Calculated properties

Within HSE06 hybrid DFT, LuGeNO2 (space group Imma) (on the lattice of LaGeNO2) is found to have an average nearest-neighbor distance of 2.046 Å and an average of the 11 shortest interatomic distances from the Lu site of 2.702 Å.

Co4Ga3Mn (space group R-3m) (-3.6% equibiaxial strain in (0001), other strain components zero) was studied in r2SCAN meta-GGA, where its average nearest-neighbor distance equals 2.379 Å, its minimum first-shell distance around Mn equals 2.399 Å and its longest Mn–X distance (X = first-shell neighbor) equals 2.490 Å.

Within r2SCAN meta-GGA, Al5Ga (space group Cmmm) (keeping the Al5Si lattice) is found to have an average nearest-neighbor distance of 2.771 Å and an average of the 12 shortest interatomic distances from the Ga site of 2.802 Å.

Within HSE06 hybrid DFT, SrClBr (space group R-3m) (on the lattice of BaClBr) is found to have an average nearest-neighbor distance of 3.084 Å and an average of the 8 shortest interatomic distances from the Sr site of 3.268 Å.

F6GaInKNa (space group F-43m) (+4.5% shear, axes [001] and [110]) was studied in HSE06 hybrid DFT, where its average nearest-neighbor distance equals 2.135 Å, its minimum first-shell distance around Ga equals 1.900 Å and its longest Ga–X distance (X = first-shell neighbor) equals 1.907 Å.

CaLi2Sr3 (space group P4/mmm) (keeping the Sr3CaZn2 lattice) was studied in r2SCAN meta-GGA, where its average nearest-neighbor distance equals 3.534 Å and its average of the 8 shortest interatomic distances from the Li site equals 3.466 Å.

Within r2SCAN meta-GGA, IrSSb (space group P213) (keeping the CoSbS lattice) is found to have an average nearest-neighbor distance of 2.374 Å and an average of the 6 shortest interatomic distances from the Ir site of 2.431 Å.

Ruddlesden-Popper O4Sr2Ti (space group I4/mmm) (+2.25% shear, axes [001] and [110]) was studied in r2SCAN meta-GGA, where its average nearest-neighbor distance equals 2.113 Å, its minimum first-shell distance around Ti equals 1.947 Å and its longest Ti–X distance (X = first-shell neighbor) equals 1.991 Å.

Within r2SCAN meta-GGA, CaHN (space group Pnma) (keeping the SrHN lattice) is found to have an average nearest-neighbor distance of 1.483 Å and an average of the 8 shortest interatomic distances from the Ca site of 2.694 Å.

Sc2ZnAl3 (space group R-3m) (+1.5% biaxial strain in the (0001) plane, other dimensions held) was studied in r2SCAN meta-GGA, where its average nearest-neighbor distance equals 2.796 Å, its minimum first-shell distance around Sc equals 3.097 Å and its longest Sc–X distance (X = first-shell neighbor) equals 3.309 Å.

Within GGA-PBEsol, CdTe4Zn3 (space group R3m) (under uniaxial strain of +4.5% in the [11-20] direction, other dimensions fixed) is found to have an average nearest-neighbor distance of 2.668 Å, a minimum first-shell distance around Zn of 2.645 Å and a longest Zn–X distance (X = first-shell neighbor) of 2.715 Å.

PtRu (space group P4/mmm) (keeping the CoPt lattice) was studied in r2SCAN meta-GGA, where its average nearest-neighbor distance equals 2.656 Å and its average of the 12 shortest interatomic distances from the Ru site equals 2.662 Å.

FeNiPt2 (space group P4/mmm) (under uniaxial strain of -2.25% in the [001] direction, other dimensions fixed) was studied in r2SCAN meta-GGA, where its average nearest-neighbor distance equals 2.623 Å, its minimum first-shell distance around Ni equals 2.623 Å and its longest Ni–X distance (X = first-shell neighbor) equals 2.726 Å.

Within GGA-PBEsol, GeRhRuTi (space group F-43m) (keeping the MnRuRhGe lattice) is found to have an average nearest-neighbor distance of 2.581 Å and an average of the 8 shortest interatomic distances from the Ti site of 2.581 Å.

BeCdS4Zn2 (space group P3m1) (+4.5% shear, axes [1-100] and [0001]) was studied in r2SCAN meta-GGA, where its average nearest-neighbor distance equals 2.271 Å, its minimum first-shell distance around Zn equals 2.307 Å and its longest Zn–X distance (X = first-shell neighbor) equals 2.337 Å.

Within r2SCAN meta-GGA, FrS2Sc (space group P63/mmc) (keeping the FrScSe2 lattice) is found to have an average nearest-neighbor distance of 2.956 Å and an average of the 3 shortest interatomic distances from the S site of 2.713 Å.

hexagonal Ga2S3 (space group P61) (+2% (0001) biaxial strain) was studied in r2SCAN meta-GGA (remark: doubtful: two programs disagree under PBEsol), where its average nearest-neighbor distance equals 2.251 Å and its minimum first-shell distance around Ga equals 2.209 Å.

N4VZr3 (space group Pmm2) (keeping the Zr3TiN4 lattice) was studied in r2SCAN meta-GGA, where its average nearest-neighbor distance equals 2.230 Å and its average of the 6 shortest interatomic distances from the V site equals 2.208 Å.

Within HSE06 hybrid DFT, Ba2FeLaO6 (space group Fm-3m) (keeping the Ba2ScFeO6 lattice) is found to have an average nearest-neighbor distance of 2.032 Å and an average of the 6 shortest interatomic distances from the La site of 2.206 Å.

Al2W3 (space group P4/mbm) (keeping the Ta3Al2 lattice) was studied in r2SCAN meta-GGA, where its average nearest-neighbor distance equals 2.612 Å and its mean distance between the W site and its first-shell neighbors equals 2.700 Å.

Within r2SCAN meta-GGA, LiPbRhTi (space group F-43m) (keeping the LiZrRhPb lattice) is found to have an average nearest-neighbor distance of 2.825 Å and an average of the 8 shortest interatomic distances from the Ti site of 2.825 Å.

Within r2SCAN meta-GGA, Ag3Y2 (space group I4/mmm) (keeping the Sc2Ag3 lattice) is found to have an average nearest-neighbor distance of 2.894 Å and an average of the 14 shortest interatomic distances from the Y site of 3.136 Å.

CsF6TiTl (space group P312) (keeping the CsTlZrF6 lattice) was studied in r2SCAN meta-GGA, where its average nearest-neighbor distance equals 2.126 Å and its average of the 6 shortest interatomic distances from the Ti site equals 1.884 Å.

CaGaH5 (space group P21) (+3% equibiaxial strain in (001), other strain components zero) was studied in r2SCAN meta-GGA, where its average nearest-neighbor distance equals 1.820 Å, its minimum first-shell distance around H equals 1.563 Å and its longest H–X distance (X = first-shell neighbor) equals 2.624 Å.

Ni3V (space group I4/mmm) (keeping the TaNi3 lattice) was studied in r2SCAN meta-GGA, where its average nearest-neighbor distance equals 2.545 Å and its average of the 12 shortest interatomic distances from the V site equals 2.571 Å.

Within r2SCAN meta-GGA, Sn2HfSiO8 (space group Cmmm) (on the lattice of Sn2GeSiO8) is found to have an average nearest-neighbor distance of 1.858 Å and an average of the 6 shortest interatomic distances from the Hf site of 2.029 Å.

Within r2SCAN meta-GGA, Al7As2P4Sb (space group R3m) (keeping the Ga7P4As2Sb lattice) is found to have an average nearest-neighbor distance of 2.398 Å and an average of the 4 shortest interatomic distances from the Al site of 2.432 Å.

Pb4Se2Te3Zn (space group I-4m2) (keeping the ZnHg4Se2Te3 lattice) was studied in r2SCAN meta-GGA, where its average nearest-neighbor distance equals 2.667 Å and its average of the 4 shortest interatomic distances from the Pb site equals 2.810 Å.

Within GGA-PBEsol, MnSe (space group Pmc21) (keeping the MnS lattice) (remark: doubtful: a control may not isolate what it is meant to, or may not be quite as described) is found to have an average nearest-neighbor distance of 2.361 Å.

Within GGA-PBEsol, ScGa2AlN4 (space group P2/m) (on the lattice of ScIn2AlN4) is found to have an average nearest-neighbor distance of 2.144 Å and an average of the 6 shortest interatomic distances from the Ga site of 2.237 Å.

P2PtSr (space group P2/m) (keeping the SrPtAs2 lattice) was studied in GGA-PBEsol, where its average nearest-neighbor distance equals 2.551 Å and its average of the 3 shortest interatomic distances from the P site equals 2.418 Å.

Within r2SCAN meta-GGA, Cu2HgSnS4 (space group I-42m) (-2.4% uniaxial strain along [100], other dimensions held) is found to have an average nearest-neighbor distance of 2.337 Å, a minimum first-shell distance around S of 2.286 Å and a longest S–X distance (X = first-shell neighbor) of 2.549 Å.